Relaxed structures from a DFT study of P substituting for Ir at the coincidence interface of IrAl(110) with O-terminated α-quartz SiO2(0001)

They can include metastable forms and reference structures, such as a clean host or a free molecule. Learned potentials proposed many of the starting structures, and made any amorphous part.

A slab (Al63Ir63O72Si30), relaxed in r2SCAN with the first 38 atoms held:
228
Lattice="0 8.4671 0 -14.9678 0 0 0 0 37.18" pbc="T T F"
Si -12.215 1.579 15.008
Si -9.733 5.807 15.061
Si -14.733 5.739 15.227
Si -7.29 1.727 15.259
Si -2.18 1.705 15.303
Si -4.706 5.992 15.285
O -13.592 0.952 15.493
O -0.994 4.904 15.822
O -10.976 5.304 15.922
O -5.91 1.82 16.134
O -8.476 5.984 16.102
O -3.346 6.146 16.165
O -8.473 1.477 16.342
O -11.264 1.665 16.34
O -3.3 1.253 16.43
O -0.937 1.65 16.403
O -5.817 5.534 16.43
O -13.713 5.913 16.502
Al -14.182 0.908 17.114
Al -2.096 5.154 17.146
Al -4.886 0.878 17.309
Al -7.585 5.045 17.321
Al -10.785 0.637 17.728
Al -10.874 5.057 17.655
Al -1.925 0.715 17.847
Al -7.863 0.76 17.882
Al -13.788 4.834 17.921
Ir -12.205 2.905 18.034
Al -4.857 4.988 17.969
Ir -9.213 7.127 18.039
Ir -6.293 2.949 18.109
Ir -0.476 2.998 18.096
Ir -9.199 3.079 18.081
Ir -3.297 3.081 18.127
Ir -3.395 7.19 18.108
Ir -12.468 7.272 18.088
Ir -6.241 7.305 18.103
Ir -0.278 7.27 18.103
O -8.784 2.972 6.512
O -11.351 7.25 6.54
O -6.066 7.252 6.506
O -13.94 2.916 6.643
O -3.561 3.073 6.627
O -1.344 7.324 6.619
O -4.602 2.25 7.547
O -7.073 6.505 7.525
O -12.173 6.41 7.648
O -2.258 6.453 7.623
O -9.66 2.238 7.653
O -14.81 2.133 7.753
Si -8.688 3.485 8.043
Si -11.264 7.683 8.095
Si -6.127 7.718 8.052
Si -13.861 3.381 8.191
Si -3.712 3.448 8.192
Si -1.346 7.671 8.198
O -6.766 0.637 8.501
O -9.306 4.871 8.515
O -11.973 0.528 8.651
O -14.521 4.74 8.697
O -4.416 4.789 8.686
O -2.049 0.507 8.784
O -7.416 3.151 8.979
O -9.954 7.381 8.991
O -12.584 3.053 9.118
O -4.961 7.347 9.105
O -0.108 7.289 9.157
O -2.58 3.052 9.273
Si -6.921 1.76 9.642
Si -9.426 6.001 9.656
Si -12.031 1.679 9.776
Si -14.522 5.912 9.802
Si -4.468 5.964 9.783
Si -2.072 1.653 9.912
O -10.563 1.95 10.392
O -5.516 2.027 10.404
O -13.036 6.183 10.367
O -3.011 6.205 10.442
O -7.993 6.259 10.367
O -0.609 1.883 10.55
O -8.013 1.248 10.713
O -10.497 5.494 10.755
O -13.053 1.203 10.943
O -0.545 5.469 11.015
O -5.507 5.553 10.954
O -3.106 1.203 11.082
Si -9.444 1.413 11.431
Si -11.935 5.699 11.453
Si -7.002 5.727 11.533
Si -4.59 1.521 11.633
Si -2.014 5.74 11.629
Si -14.475 1.467 11.661
O -9.86 8.439 12.019
O -12.391 4.293 12.091
O -7.498 4.298 12.092
O -5.232 0.207 12.311
O -2.578 4.405 12.344
O -14.943 0.13 12.436
O -9.311 2.477 12.637
O -11.837 6.823 12.605
O -14.354 2.674 12.726
O -1.958 6.906 12.742
O -4.506 2.667 12.771
O -6.984 6.783 12.763
Si -10.816 7.914 13.216
Si -8.434 3.673 13.255
Si -13.298 3.753 13.312
Si -6.139 7.972 13.446
Si -3.545 3.759 13.459
Si -0.987 7.943 13.507
O -11.605 0.706 13.804
O -9.402 4.804 13.839
O -14.095 4.983 13.963
O -7.146 0.541 14.161
O -1.944 0.604 14.171
O -4.498 4.86 14.161
O -12.371 3.077 14.431
O -9.951 7.266 14.4
O -7.51 3.116 14.464
O -2.626 3.064 14.601
O -5.148 7.372 14.591
O -0.203 7.199 14.693
Ir -9.321 0.693 20.049
Al -13.788 2.794 19.975
Al -10.784 2.821 20.024
Ir -12.308 4.93 20.047
Al -10.813 7.042 19.96
Al -1.826 7.047 20.029
Ir -12.286 0.702 20.069
Ir -6.333 0.718 20.115
Ir -3.344 0.71 20.081
Ir -0.354 0.742 20.082
Al -7.81 2.832 20.068
Al -4.825 2.809 20.087
Al -1.854 2.843 20.114
Ir -9.324 4.946 20.083
Ir -6.334 4.944 20.101
Ir -0.329 4.937 20.074
Ir -3.326 4.964 20.135
Al -7.811 7.037 20.059
Al -13.822 7.068 20.096
Al -4.832 7.07 20.113
Al -13.794 0.718 22.113
Al -10.823 0.705 22.119
Al -1.848 0.714 22.124
Al -13.814 4.936 22.119
Al -10.801 4.941 22.133
Al -7.822 0.706 22.151
Al -4.834 0.711 22.17
Ir -12.307 2.83 22.16
Ir -9.313 2.805 22.188
Ir -6.329 2.825 22.224
Ir -3.343 2.826 22.212
Ir -0.333 2.818 22.189
Al -7.839 4.942 22.162
Al -4.834 4.945 22.165
Al -1.822 4.947 22.164
Ir -12.301 7.037 22.161
Ir -6.334 7.049 22.213
Ir -9.325 7.062 22.184
Ir -3.329 7.057 22.211
Ir -0.345 7.065 22.175
Ir -12.304 0.695 24.226
Ir -0.337 0.692 24.233
Ir -9.321 0.698 24.282
Ir -6.333 0.691 24.303
Ir -3.333 0.694 24.274
Al -13.815 2.825 24.278
Al -10.819 2.82 24.275
Al -7.81 2.818 24.329
Al -4.818 2.817 24.34
Al -1.843 2.82 24.302
Ir -12.314 4.934 24.262
Ir -9.318 4.927 24.29
Ir -6.326 4.937 24.31
Ir -3.329 4.935 24.29
Ir -0.332 4.939 24.269
Al -13.801 7.048 24.262
Al -10.819 7.049 24.285
Al -7.831 7.05 24.304
Al -4.826 7.05 24.315
Al -1.827 7.05 24.31
Al -13.823 0.704 26.314
Ir -12.311 2.789 26.324
Ir -0.346 2.794 26.346
Ir -12.31 7.089 26.339
Al -10.801 0.703 26.411
Al -7.854 0.703 26.444
Al -4.827 0.703 26.414
Al -1.822 0.694 26.364
Ir -9.328 2.819 26.389
Ir -6.318 2.812 26.418
Ir -3.32 2.795 26.415
Al -13.808 4.935 26.418
Al -10.864 4.937 26.403
Al -4.805 4.918 26.426
Al -1.813 4.929 26.403
Ir -9.326 7.045 26.382
Ir -6.343 7.047 26.404
Ir -3.328 7.057 26.372
Ir -0.297 7.055 26.35
Al -7.815 4.927 26.454
Ir -3.307 0.623 28.416
Ir -12.418 0.75 28.375
Ir -0.306 0.702 28.371
Ir -12.34 4.946 28.418
Ir -0.357 4.974 28.412
Ir -3.292 5.087 28.442
Ir -6.298 0.7 28.47
Ir -9.322 4.934 28.485
Ir -6.305 4.956 28.508
Ir -9.443 0.7 28.557
Al -7.811 2.744 28.572
Al -13.873 2.887 28.602
Al -10.857 2.882 28.558
Al -10.855 6.991 28.55
Al -7.85 7.14 28.575
Al -4.841 7.053 28.607
Al -1.755 7.082 28.579
Ir -4.638 2.872 28.94
Al -13.836 7.002 28.906
Ir -1.901 2.847 28.978
Al -11.086 0.634 30.449
Al -4.785 0.96 30.387
Al -7.835 4.946 30.362
Ir -13.552 0.366 30.658
Al -0.752 1.522 30.652
Al -3.265 3.924 30.654

A slab (Al63Ir62O72PSi30), relaxed in r2SCAN with the first 38 atoms held:
228
Lattice="0 8.4671 0 -14.9678 0 0 0 0 37.18" pbc="T T F"
Si -12.215 1.579 15.008
Si -9.733 5.807 15.061
Si -14.733 5.739 15.227
Si -7.29 1.727 15.259
Si -2.18 1.705 15.303
Si -4.706 5.992 15.285
O -13.592 0.952 15.493
O -0.994 4.904 15.822
O -10.976 5.304 15.922
O -5.91 1.82 16.134
O -8.476 5.984 16.102
O -3.346 6.146 16.165
O -8.473 1.477 16.342
O -11.264 1.665 16.34
O -3.3 1.253 16.43
O -0.937 1.65 16.403
O -5.817 5.534 16.43
O -13.713 5.913 16.502
Al -14.182 0.908 17.114
Al -2.096 5.154 17.146
Al -4.886 0.878 17.309
Al -7.585 5.045 17.321
Al -10.785 0.637 17.728
Al -10.874 5.057 17.655
Al -1.925 0.715 17.847
Al -7.863 0.76 17.882
Al -13.788 4.834 17.921
Ir -12.205 2.905 18.034
Al -4.857 4.988 17.969
Ir -9.213 7.127 18.039
Ir -6.293 2.949 18.109
Ir -0.476 2.998 18.096
Ir -9.199 3.079 18.081
Ir -3.297 3.081 18.127
Ir -3.395 7.19 18.108
Ir -12.468 7.272 18.088
Ir -6.241 7.305 18.103
Ir -0.278 7.27 18.103
O -8.782 2.975 6.511
O -11.354 7.25 6.54
O -6.068 7.255 6.507
O -13.942 2.918 6.644
O -3.562 3.076 6.627
O -1.345 7.328 6.619
O -4.603 2.254 7.548
O -7.074 6.508 7.526
O -12.177 6.411 7.649
O -2.26 6.456 7.622
O -9.658 2.24 7.652
O -14.812 2.134 7.754
Si -8.687 3.488 8.042
Si -11.267 7.684 8.095
Si -6.127 7.721 8.053
Si -13.863 3.383 8.192
Si -3.712 3.452 8.192
Si -1.348 7.673 8.199
O -6.766 0.641 8.501
O -9.306 4.873 8.514
O -11.973 0.531 8.65
O -14.523 4.741 8.698
O -4.414 4.794 8.686
O -2.051 0.51 8.786
O -7.415 3.154 8.979
O -9.956 7.382 8.992
O -12.587 3.053 9.12
O -4.961 7.351 9.105
O -0.11 7.29 9.159
O -2.581 3.054 9.273
Si -6.922 1.763 9.642
Si -9.429 6.002 9.656
Si -12.034 1.679 9.777
Si -14.526 5.914 9.804
Si -4.47 5.968 9.783
Si -2.073 1.656 9.913
O -10.567 1.952 10.395
O -5.518 2.03 10.407
O -13.041 6.185 10.371
O -3.015 6.212 10.446
O -7.998 6.261 10.37
O -0.611 1.888 10.552
O -8.016 1.251 10.711
O -10.501 5.493 10.752
O -13.056 1.2 10.942
O -0.55 5.469 11.015
O -5.511 5.554 10.951
O -3.107 1.207 11.083
Si -9.446 1.414 11.431
Si -11.938 5.698 11.454
Si -7.005 5.727 11.534
Si -4.592 1.521 11.634
Si -2.018 5.739 11.631
Si -14.477 1.465 11.661
O -9.862 8.439 12.018
O -12.395 4.292 12.09
O -7.499 4.297 12.092
O -5.234 0.205 12.308
O -2.585 4.401 12.339
O -14.949 0.127 12.432
O -9.312 2.476 12.639
O -11.837 6.821 12.607
O -14.354 2.669 12.73
O -4.509 2.662 12.778
O -6.985 6.782 12.765
O -1.96 6.899 12.75
Si -10.816 7.913 13.217
Si -8.435 3.673 13.255
Si -13.299 3.751 13.312
Si -6.14 7.971 13.446
Si -3.547 3.757 13.459
Si -0.988 7.941 13.508
O -11.606 0.704 13.805
O -9.402 4.803 13.839
O -14.097 4.98 13.963
O -7.146 0.541 14.161
O -1.944 0.603 14.171
O -4.498 4.859 14.162
O -12.369 3.077 14.431
O -9.949 7.266 14.4
O -7.51 3.116 14.464
O -2.624 3.065 14.6
O -5.147 7.372 14.59
O -0.2 7.2 14.693
Ir -9.327 0.691 20.049
Al -13.786 2.792 19.976
Al -10.788 2.817 20.023
Al -10.816 7.039 19.959
Al -1.822 7.043 20.029
Ir -12.289 0.699 20.078
Ir -6.336 0.716 20.11
Ir -3.339 0.709 20.079
Ir -0.349 0.741 20.093
Al -7.813 2.83 20.063
Al -4.823 2.807 20.081
Al -1.85 2.843 20.113
Ir -12.312 4.929 20.055
Ir -9.329 4.943 20.082
Ir -6.334 4.942 20.097
Ir -0.326 4.934 20.085
Ir -3.322 4.963 20.137
Al -7.814 7.034 20.055
Al -13.821 7.065 20.1
Al -4.831 7.068 20.109
Al -13.789 0.712 22.124
Al -10.826 0.698 22.125
Al -7.833 0.7 22.14
Al -1.846 0.711 22.124
Al -13.819 4.932 22.136
Al -10.804 4.933 22.131
Al -4.833 0.709 22.153
Ir -12.311 2.826 22.175
Ir -9.319 2.798 22.185
Ir -6.332 2.822 22.21
Ir -3.338 2.828 22.206
Ir -0.33 2.818 22.205
Al -7.837 4.94 22.15
Al -4.832 4.944 22.162
Al -1.819 4.947 22.174
Ir -12.304 7.028 22.182
Ir -6.335 7.046 22.203
Ir -9.332 7.054 22.183
Ir -3.327 7.054 22.207
Ir -0.341 7.062 22.193
Ir -12.307 0.682 24.264
Ir -9.33 0.685 24.284
Ir -6.339 0.689 24.272
Ir -3.335 0.692 24.252
Ir -0.332 0.689 24.255
Al -13.808 2.821 24.291
Al -10.819 2.8 24.279
Al -7.818 2.813 24.304
Al -4.826 2.823 24.305
Al -1.837 2.827 24.294
Ir -12.31 4.913 24.287
Ir -9.317 4.917 24.279
Ir -6.326 4.938 24.299
Ir -3.323 4.936 24.302
Ir -0.337 4.949 24.312
Al -13.794 7.038 24.277
Al -10.823 7.039 24.297
Al -7.834 7.044 24.289
Al -4.826 7.046 24.3
Al -1.846 7.047 24.302
Al -13.815 0.725 26.329
Al -1.814 0.7 26.335
Al -10.835 0.661 26.437
Al -7.827 0.699 26.414
Al -4.867 0.701 26.365
Ir -12.303 2.754 26.389
Ir -9.33 2.788 26.38
Ir -6.33 2.821 26.375
Ir -3.323 2.762 26.361
Ir -0.334 2.827 26.375
Al -13.773 4.891 26.441
Al -10.797 4.908 26.377
Al -7.813 4.922 26.436
Al -4.79 4.925 26.43
Ir -12.318 7.006 26.4
Ir -9.324 7.037 26.381
Ir -6.344 7.053 26.384
Ir -3.327 7.08 26.371
Ir -0.284 7.064 26.402
Al -1.865 4.93 26.526
Ir -3.316 0.72 28.355
Ir -12.443 0.54 28.494
Ir -9.386 0.681 28.512
Ir -6.275 0.743 28.472
Ir -0.425 0.756 28.457
Ir -12.207 4.799 28.479
Ir -9.281 4.911 28.489
Ir -6.313 4.997 28.496
P -14.115 7.326 28.529
Al -13.867 2.81 28.575
Al -10.781 2.818 28.572
Al -7.782 2.767 28.55
Ir -3.408 5.227 28.56
Ir -0.174 5.168 28.567
Al -10.804 6.925 28.566
Al -7.807 7.142 28.572
Al -4.914 7.146 28.649
Al -1.897 7.136 28.632
Ir -1.93 3.045 28.743
Ir -4.676 2.959 28.801
Al -10.9 0.629 30.372
Al -4.759 1.174 30.427
Al -1.925 1.274 30.423
Al -7.813 4.966 30.392
Al -13.524 5.169 30.425
Al -3.297 3.646 30.676

A slab (Al63Ir62O72PSi30), relaxed in r2SCAN with the first 38 atoms held:
228
Lattice="0 8.4671 0 -14.9678 0 0 0 0 37.18" pbc="T T F"
Si -12.215 1.579 15.008
Si -9.733 5.807 15.061
Si -14.733 5.739 15.227
Si -7.29 1.727 15.259
Si -2.18 1.705 15.303
Si -4.706 5.992 15.285
O -13.592 0.952 15.493
O -0.994 4.904 15.822
O -10.976 5.304 15.922
O -5.91 1.82 16.134
O -8.476 5.984 16.102
O -3.346 6.146 16.165
O -8.473 1.477 16.342
O -11.264 1.665 16.34
O -3.3 1.253 16.43
O -0.937 1.65 16.403
O -5.817 5.534 16.43
O -13.713 5.913 16.502
Al -14.182 0.908 17.114
Al -2.096 5.154 17.146
Al -4.886 0.878 17.309
Al -7.585 5.045 17.321
Al -10.785 0.637 17.728
Al -10.874 5.057 17.655
Al -1.925 0.715 17.847
Al -7.863 0.76 17.882
Al -13.788 4.834 17.921
Ir -12.205 2.905 18.034
Al -4.857 4.988 17.969
Ir -9.213 7.127 18.039
Ir -6.293 2.949 18.109
Ir -0.476 2.998 18.096
Ir -9.199 3.079 18.081
Ir -3.297 3.081 18.127
Ir -3.395 7.19 18.108
Ir -12.468 7.272 18.088
Ir -6.241 7.305 18.103
Ir -0.278 7.27 18.103
O -8.784 2.972 6.508
O -11.351 7.25 6.534
O -6.067 7.251 6.502
O -13.939 2.916 6.638
O -3.56 3.072 6.622
O -1.343 7.324 6.613
O -4.601 2.249 7.543
O -7.073 6.503 7.521
O -9.659 2.237 7.648
O -12.172 6.41 7.642
O -2.257 6.452 7.618
O -14.809 2.133 7.748
Si -8.688 3.484 8.038
Si -6.126 7.717 8.048
Si -11.263 7.682 8.09
Si -13.859 3.381 8.185
Si -3.71 3.447 8.187
Si -1.344 7.67 8.192
O -6.765 0.636 8.497
O -9.306 4.869 8.513
O -11.971 0.527 8.647
O -14.518 4.74 8.691
O -4.414 4.789 8.681
O -2.047 0.507 8.779
O -7.415 3.149 8.974
O -9.953 7.379 8.986
O -12.583 3.052 9.113
O -4.96 7.346 9.1
O -0.106 7.288 9.151
O -2.578 3.051 9.268
Si -6.921 1.759 9.637
Si -9.425 6 9.652
Si -12.03 1.678 9.772
Si -14.521 5.912 9.797
Si -4.467 5.964 9.778
Si -2.07 1.652 9.908
O -10.563 1.95 10.389
O -5.516 2.026 10.401
O -13.036 6.183 10.364
O -3.011 6.205 10.439
O -7.993 6.259 10.363
O -0.609 1.882 10.547
O -8.013 1.248 10.709
O -10.496 5.496 10.752
O -13.052 1.203 10.939
O -5.507 5.552 10.949
O -0.545 5.468 11.009
O -3.105 1.203 11.077
Si -9.443 1.414 11.428
Si -11.935 5.7 11.451
Si -7.001 5.728 11.53
Si -4.589 1.522 11.629
Si -2.012 5.741 11.625
Si -14.473 1.467 11.658
O -9.86 8.44 12.017
O -12.39 4.295 12.09
O -7.497 4.299 12.091
O -5.23 0.21 12.311
O -2.576 4.407 12.344
O -14.94 0.132 12.436
O -9.31 2.479 12.633
O -11.837 6.825 12.602
O -14.353 2.676 12.722
O -1.955 6.908 12.737
O -4.504 2.67 12.766
O -6.982 6.786 12.758
Si -10.816 7.915 13.215
Si -8.433 3.674 13.253
Si -13.297 3.754 13.31
Si -6.138 7.973 13.445
Si -3.544 3.761 13.457
Si -0.985 7.944 13.506
O -11.604 0.706 13.804
O -9.401 4.804 13.839
O -14.094 4.983 13.963
O -7.146 0.54 14.161
O -1.942 0.604 14.17
O -4.497 4.86 14.161
O -12.371 3.077 14.43
O -9.951 7.266 14.399
O -7.51 3.116 14.463
O -2.626 3.064 14.6
O -5.148 7.372 14.59
O -0.203 7.199 14.692
Ir -9.327 0.692 20.049
Al -13.789 2.791 19.979
Al -10.789 2.818 20.025
Al -10.817 7.041 19.959
Al -1.822 7.045 20.028
Ir -12.29 0.7 20.076
Ir -6.335 0.717 20.109
Ir -3.338 0.708 20.083
Ir -0.35 0.741 20.091
Al -7.812 2.83 20.066
Al -4.822 2.807 20.086
Al -1.85 2.84 20.117
Ir -12.312 4.927 20.053
Ir -9.332 4.944 20.08
Ir -6.335 4.942 20.094
Ir -0.325 4.934 20.08
Ir -3.322 4.963 20.135
Al -7.814 7.035 20.054
Al -13.821 7.066 20.098
Al -4.831 7.069 20.109
Al -13.793 0.716 22.128
Al -10.83 0.702 22.127
Al -7.83 0.704 22.141
Al -1.839 0.714 22.132
Al -13.811 4.93 22.13
Al -10.808 4.936 22.133
Al -7.848 4.94 22.147
Al -4.831 0.711 22.157
Ir -12.31 2.826 22.174
Ir -9.323 2.802 22.187
Ir -6.332 2.823 22.211
Ir -3.336 2.824 22.217
Ir -0.329 2.815 22.206
Al -4.835 4.941 22.153
Al -1.815 4.943 22.163
Ir -12.304 7.034 22.174
Ir -6.338 7.046 22.196
Ir -9.335 7.059 22.18
Ir -3.324 7.056 22.209
Ir -0.339 7.062 22.185
Ir -12.308 0.693 24.262
Ir -9.333 0.696 24.283
Ir -6.332 0.691 24.27
Ir -3.329 0.696 24.275
Ir -0.328 0.689 24.262
Al -13.812 2.817 24.302
Al -10.825 2.814 24.292
Al -7.819 2.813 24.309
Al -4.815 2.817 24.327
Al -1.838 2.816 24.326
Ir -12.309 4.926 24.286
Ir -9.331 4.923 24.284
Ir -6.341 4.933 24.276
Ir -3.32 4.933 24.282
Ir -0.329 4.935 24.284
Al -13.795 7.045 24.276
Al -10.822 7.046 24.291
Al -7.844 7.049 24.282
Al -4.834 7.049 24.287
Al -1.823 7.05 24.301
Al -4.828 4.926 26.338
Ir -3.335 7.059 26.349
Al -13.801 0.695 26.39
Al -10.83 0.698 26.446
Al -7.829 0.703 26.386
Al -4.857 0.704 26.372
Al -1.801 0.695 26.36
Ir -12.313 2.789 26.378
Ir -9.329 2.812 26.391
Ir -6.327 2.828 26.391
Ir -3.322 2.789 26.445
Ir -0.319 2.8 26.396
Al -13.793 4.928 26.425
Al -7.851 4.931 26.42
Al -1.811 4.919 26.409
Ir -9.335 7.046 26.38
Ir -6.356 7.043 26.358
Ir -0.299 7.048 26.366
Ir -12.31 7.073 26.373
Al -10.833 4.931 26.454
Ir -3.276 0.618 28.412
Ir -6.312 0.675 28.433
Ir -12.356 4.936 28.447
Ir -6.279 4.976 28.428
Ir -3.393 5.046 28.401
Ir -12.353 0.714 28.515
Ir -9.337 0.708 28.493
Ir -0.397 0.674 28.461
Ir -0.364 4.969 28.484
Al -1.795 7.028 28.522
Al -4.857 7.084 28.536
Al -7.765 2.771 28.565
Al -10.83 2.906 28.573
Ir -9.232 4.934 28.551
Al -10.832 6.965 28.569
Al -7.833 7.112 28.559
Al -13.886 2.823 28.655
Al -13.829 7.06 28.687
Ir -4.75 2.814 28.941
Ir -1.932 2.865 28.975
P -1.809 1.036 30.299
Al -10.834 0.685 30.358
Al -4.833 0.94 30.42
Al -1.982 4.776 30.473
Al -7.672 4.975 30.484
Al -4.875 4.632 30.563

A slab (Al63Ir63O72Si30), relaxed in r2SCAN with the first 38 atoms held:
228
Lattice="0 8.4671 0 -14.9678 0 0 0 0 37.18" pbc="T T F"
Si -12.215 1.579 15.008
Si -9.733 5.807 15.061
Si -14.733 5.739 15.227
Si -7.29 1.727 15.259
Si -2.18 1.705 15.303
Si -4.706 5.992 15.285
O -13.592 0.952 15.493
O -0.994 4.904 15.822
O -10.976 5.304 15.922
O -5.91 1.82 16.134
O -8.476 5.984 16.102
O -3.346 6.146 16.165
O -8.473 1.477 16.342
O -11.264 1.665 16.34
O -3.3 1.253 16.43
O -0.937 1.65 16.403
O -5.817 5.534 16.43
O -13.713 5.913 16.502
Al -14.182 0.908 17.114
Al -2.096 5.154 17.146
Al -4.886 0.878 17.309
Al -7.585 5.045 17.321
Al -10.785 0.637 17.728
Al -10.874 5.057 17.655
Al -1.925 0.715 17.847
Al -7.863 0.76 17.882
Al -13.788 4.834 17.921
Ir -12.205 2.905 18.034
Al -4.857 4.988 17.969
Ir -9.213 7.127 18.039
Ir -6.293 2.949 18.109
Ir -0.476 2.998 18.096
Ir -9.199 3.079 18.081
Ir -3.297 3.081 18.127
Ir -3.395 7.19 18.108
Ir -12.468 7.272 18.088
Ir -6.241 7.305 18.103
Ir -0.278 7.27 18.103
O -8.783 2.973 6.514
O -11.352 7.251 6.541
O -6.069 7.251 6.51
O -13.94 2.916 6.645
O -3.562 3.072 6.63
O -1.345 7.322 6.621
O -7.074 6.503 7.529
O -4.603 2.25 7.551
O -12.173 6.411 7.649
O -2.259 6.452 7.627
O -9.659 2.238 7.654
O -14.809 2.133 7.756
Si -8.688 3.485 8.044
Si -11.264 7.684 8.097
Si -6.128 7.718 8.055
Si -13.86 3.382 8.192
Si -3.712 3.449 8.194
Si -1.347 7.671 8.2
O -6.767 0.637 8.504
O -9.307 4.87 8.518
O -11.971 0.529 8.653
O -14.519 4.742 8.697
O -4.416 4.79 8.688
O -2.05 0.508 8.784
O -7.416 3.151 8.981
O -9.953 7.381 8.993
O -12.584 3.054 9.12
O -4.961 7.348 9.108
O -0.109 7.289 9.16
O -2.58 3.052 9.275
Si -6.921 1.76 9.644
Si -9.426 6.001 9.658
Si -12.031 1.68 9.778
Si -14.523 5.913 9.804
Si -4.468 5.965 9.785
Si -2.072 1.653 9.914
O -10.563 1.953 10.394
O -5.516 2.028 10.406
O -13.037 6.185 10.37
O -3.012 6.207 10.444
O -7.993 6.26 10.369
O -0.609 1.884 10.551
O -8.012 1.25 10.717
O -10.498 5.495 10.758
O -13.053 1.204 10.945
O -0.546 5.467 11.016
O -5.508 5.553 10.956
O -3.105 1.203 11.084
Si -9.444 1.413 11.433
Si -11.937 5.699 11.455
Si -7.003 5.726 11.535
Si -4.59 1.52 11.634
Si -2.014 5.738 11.63
Si -14.475 1.466 11.662
O -9.862 8.438 12.018
O -12.393 4.292 12.09
O -7.499 4.296 12.092
O -5.233 0.205 12.309
O -2.581 4.402 12.342
O -14.944 0.128 12.435
O -9.312 2.475 12.641
O -11.838 6.821 12.609
O -14.356 2.672 12.729
O -1.958 6.902 12.746
O -4.507 2.664 12.775
O -6.984 6.781 12.767
Si -10.817 7.914 13.217
Si -8.435 3.672 13.256
Si -13.299 3.752 13.312
Si -6.14 7.971 13.447
Si -3.546 3.758 13.459
Si -0.987 7.942 13.508
O -11.605 0.706 13.804
O -9.402 4.804 13.838
O -14.095 4.983 13.962
O -7.146 0.541 14.16
O -1.943 0.605 14.17
O -4.498 4.861 14.16
O -12.371 3.078 14.432
O -9.95 7.267 14.401
O -7.51 3.117 14.466
O -2.627 3.065 14.603
O -5.148 7.373 14.592
O -0.203 7.2 14.695
Al -13.786 2.793 19.979
Al -10.788 2.82 20.027
Al -10.816 7.042 19.962
Al -1.82 7.047 20.029
Ir -12.286 0.701 20.078
Ir -9.328 0.693 20.051
Ir -6.338 0.718 20.108
Ir -3.339 0.708 20.077
Ir -0.346 0.743 20.086
Al -7.815 2.832 20.067
Al -4.824 2.809 20.083
Al -1.849 2.842 20.114
Ir -12.31 4.929 20.054
Ir -9.333 4.945 20.084
Ir -6.337 4.944 20.095
Ir -0.324 4.936 20.077
Ir -3.322 4.965 20.131
Al -7.816 7.037 20.057
Al -13.819 7.068 20.099
Al -4.833 7.07 20.109
Al -13.787 0.717 22.126
Al -10.83 0.705 22.136
Al -7.836 0.706 22.142
Al -1.837 0.715 22.122
Al -13.81 4.934 22.132
Al -10.81 4.939 22.139
Al -4.833 0.712 22.152
Ir -12.309 2.828 22.178
Ir -9.325 2.804 22.192
Ir -6.334 2.825 22.21
Ir -3.338 2.825 22.203
Ir -0.324 2.818 22.197
Al -7.848 4.942 22.152
Al -4.835 4.945 22.152
Al -1.814 4.946 22.159
Ir -12.305 7.037 22.18
Ir -9.336 7.061 22.185
Ir -6.339 7.05 22.199
Ir -3.323 7.057 22.203
Ir -0.336 7.066 22.181
Ir -0.321 0.694 24.249
Ir -12.311 0.696 24.272
Ir -9.332 0.7 24.294
Ir -6.336 0.694 24.267
Ir -3.327 0.699 24.252
Al -13.811 2.823 24.308
Al -10.83 2.817 24.302
Al -7.823 2.818 24.313
Al -4.817 2.822 24.317
Al -1.831 2.824 24.3
Ir -12.312 4.932 24.293
Ir -9.334 4.926 24.29
Ir -6.341 4.937 24.278
Ir -3.32 4.931 24.269
Ir -0.326 4.939 24.275
Al -13.805 7.047 24.295
Al -4.825 7.048 24.292
Al -1.82 7.047 24.296
Al -10.823 7.051 24.3
Al -7.846 7.052 24.287
Al -4.877 0.702 26.347
Al -1.769 0.687 26.305
Ir -3.326 7.043 26.333
Al -13.821 0.701 26.4
Al -7.815 0.705 26.413
Ir -12.318 2.794 26.387
Ir -9.33 2.816 26.398
Ir -6.328 2.831 26.389
Ir -3.317 2.805 26.39
Ir -0.338 2.829 26.375
Al -13.807 4.931 26.446
Al -7.852 4.933 26.422
Al -4.807 4.926 26.35
Al -1.818 4.935 26.412
Ir -6.357 7.042 26.36
Ir -0.316 7.033 26.378
Ir -12.313 7.077 26.384
Ir -9.334 7.052 26.39
Al -10.833 0.703 26.458
Al -10.838 4.935 26.462
Ir -3.259 0.659 28.232
Ir -0.379 0.718 28.393
Ir -6.276 4.981 28.427
Ir -3.346 5.041 28.431
Ir -12.361 0.727 28.52
Ir -9.332 0.71 28.502
Ir -6.265 0.679 28.466
Ir -12.358 4.935 28.457
Ir -0.417 4.977 28.503
Al -4.831 7.094 28.5
Al -7.757 2.762 28.567
Al -10.83 2.909 28.577
Ir -9.229 4.941 28.554
Al -10.836 6.972 28.574
Al -7.813 7.127 28.581
Al -13.936 2.846 28.689
Al -13.846 7.065 28.655
Al -1.785 7.124 28.834
Ir -4.724 2.824 28.862
Ir -1.948 2.768 29.092
Al -10.838 0.695 30.359
Al -4.532 0.971 30.416
Al -4.869 4.573 30.538
Al -1.96 4.729 30.515
Al -7.672 4.956 30.48
Ir -2.149 0.652 30.563
